Computed values

La<sub>3</sub>GeSe<sub>2</sub> (No. 12), Si-on-Ge substitution (Si<sub>Ge</sub>), 1/5 substitution; AM05; density of states within about 0.4 eV of the Fermi level: 0.379 states/eV per atom
Ru<sub>3</sub>WSiGe (No. 139); DFT-PBEsol; formation energy: -0.33 eV/atom
CoZr<sub>2</sub>Ge (No. 11), (001) face, 6.9 Å thin film; DFT (r2SCAN); mean distance to the nearest neighbour: 2.515 Å; distance between the film's outermost nuclei: 5.306 Å; shortest distance between two atoms: 2.435 Å
cesium tribromide (No. 62), (010) face, 13.1 Å thin film; HISS (remark: doubtful: it includes the strain energy of another functional's geometry); surface energy: 0.06 J/m2
AgCuPt<sub>3</sub>Ti (No. 6); hybrid DFT (HSE06); density of states within about 0.4 eV of the Fermi level: 0.314 states/eV per atom; energy of mixing from TiPt3Ag2 and TiPt3Cu2 in the Cmmm structure: 19.88 meV/atom
MgK<sub>2</sub>C<sub>2</sub>O<sub>6</sub> (No. 166), Ga-on-Mg substitution (Ga<sub>Mg</sub>), 1/4 substitution; r2SCAN+D4; calculated widest gap near the Fermi level: 2.188 eV; calculated gap between filled and empty levels: 0.589 eV
Ga<sub>3</sub>AlLa<sub>4</sub> (No. 12); DFT-PBEsol; volume: 24.5 Å³/atom
Ga<sub>2</sub>SbS<sub>4</sub> (No. 87), (100) face, 10.8 Å thin film; DFT (r2SCAN); density of states within about 0.2 eV of the Fermi level: 0.659 states/eV per atom
Sr2Au4Ga3Al (P-4m2), neutral Ga interstitial, 30-atom cell; r2SCAN+D4; density of states within about 0.4 eV of the Fermi level: 0.379 states/eV per atom
zinc metasilicate (No. 62), (100) face, 9.8 Å thin film; r2SCAN+rVV10; ionization energy: 6.66 eV
Cs2AgNbS4 (P-1), Cd substituting for Ag, 1 in 4; DFT (r2SCAN); substitution energy: 0.62 eV
YSc4InN6 (P3m1), neutral In-on-Sc antisite (site 4 of 4), 36-atom cell, from the pure elements; DFT (r2SCAN); formation energy: 4.63 eV